First-principles data

GaN (space group P63mc) doped with 1.2×10²¹ cm⁻³ Ti (2.78% of the Ga sublattice), dopants neutral and periodically arranged, cell fixed at undoped r2SCAN, Wyckoff site symmetry m, no SOC / HSE06 on r2SCAN geometries (remark: not checked against measurements; another form is close in energy, and other methods may prefer it) / computed mean energy of the majority-spin in-gap impurity band above the valence band maximum: 2.49 eV / computed minimum energy E_min of the impurity-derived majority-spin gap states (vs. VBM): 2.44 eV / computed top of the spin-up (majority) in-gap impurity band, referenced to the valence band top: 2.55 eV / occupancy of the majority-spin in-gap impurity band: 100 % / fraction of the majority-spin in-gap impurity band localized on Ti: 82 % / weight of the majority-spin in-gap impurity band on the neighbors of Ti: 6 %
4H-SiC:Tl (P63mc, 1.56% of C sites, [Tl] = 7.6×10²⁰ cm⁻³), ordered array of neutral impurities on hexagonal (h) sites, 4 nearest-neighbor Si, pure host's r2SCAN lattice, local symmetry 3m, spin-orbit coupling neglected / HSE06 on r2SCAN geometries (remark: not checked against measurements; another form is close in energy, and other methods may prefer it) / computed mean energy of the majority-spin in-gap impurity band above the valence band maximum: 1.42 eV / computed minimum energy E_min of the impurity-derived majority-spin gap states (vs. VBM): 1.20 eV / computed top of the spin-up (majority) in-gap impurity band, referenced to the valence band top: 1.73 eV / occupancy of the majority-spin in-gap impurity band: 100 % / fraction of the majority-spin in-gap impurity band localized on Tl: 31 % / weight of the majority-spin in-gap impurity band on the neighbors of Tl: 25 %